Calculated properties

4H-SiC (P63mc), S on C's site, 4H polytype, hexagonal (h) C site, charge +2
functional: HSE06
shortest S–Si distance around S (×3): 2.16 Å
S–Si stretching force constant for the 3 nearest Si neighbors: 9.5 eV/Å²
S–Si distance (4th nearest Si atom): 2.19 Å
bond-stretching force constant k between S and its 4th closest Si atom: 8.4 eV/Å²